beta-Zn2V2O7 (space group C2/m); r²SCAN; magnetic moment: 0.00 μB per atom
trigonal Mo4As2S11 (space group P3, no. 143); HSE; computed band gap: 1.66 eV
monoclinic ScHfTi2N5 (space group Cm, no. 8); GGA-PBEsol; magnetic moment: 0.00 μB per atom
rhombohedral PbMnO3 (space group R-3, no. 148); r2SCAN+U; largest atomic moment: 2.60 μB; magnetisation: 0.00 T; lead of parallel spins over the best other order: -2 meV per magnetic atom
hexagonal Mg2CoNi3 (space group P63/mmc, no. 194), non-spin-polarized; r²SCAN; volume: 12.7 Å³ per atom
rhombohedral NaHfON (space group R-3m, no. 166); r2SCAN+rVV10; density: 7.75 g/cm³; energy above competing phases: 46 meV/atom; cohesive energy: 6.12 eV/atom
monoclinic HfTiS6 (space group Pm, no. 6); r2SCAN with spin-orbit coupling; spin splitting at the valence edge in r2SCAN: 8 meV; spin splitting at the conduction edge in r2SCAN: 0.000 meV; Rashba coefficient of the conduction edge in r2SCAN: 0.03 eV Å; valley splitting of the valence edge in r2SCAN: 8 meV
orthorhombic CrOsP (space group Pnma, no. 62); r²SCAN; volume: 13.6 Å³ per atom
rhombohedral Pt4B3 (space group R3m, no. 160); r²SCAN; formation energy: -0.14 eV per atom
Na3MnThCl9 (space group R-3); r2SCAN+U+rVV10; formation energy: -2.12 eV per atom
trigonal MnHfBr6 (space group P-31c, no. 163); PBEsol+DMFT at 600 K, paramagnetic; largest instantaneous local moment along one axis by DMFT: 4.86 μB; paramagnet's largest lasting local moment along one axis by DMFT: 4.8 μB; gap of the paramagnet by DMFT: 2.8 eV
monoclinic Rb2MoO2S2 (space group C2/c, no. 15); r2SCAN+rVV10; magnetic moment: 0.00 μB per atom
rhombohedral NaBiGa2O6 (space group R3, no. 146); HSE; computed band gap: 2.21 eV
monoclinic TiS3 (space group P21/m, no. 11); GGA-PBE; density: 2.87 g/cm³; energy above competing phases: -8 meV/atom; cohesive energy: 4.60 eV/atom; vs experimental value: density = 3.25 g/cm³ (x-ray)
rhombohedral Na3Co4O8 (space group R-3m, no. 166); r²SCAN; computed band gap: 0.07 eV
Co(OH)3 (space group Cm); r2SCAN+U+rVV10; formation energy: -1.14 eV per atom; vs experimental value: Co(OH)3 (phase not stated): formation enthalpy = -174.6 kcal/mol (298 K)